Computed values

| Formula | Symmetry | Functional | Theoretical minimum direct band gap [eV] |
|---|---|---|---|
| C$_{4}$H$_{3}$F$_{2}$N | Pbca | HSE06+D3(BJ) | 4.678 |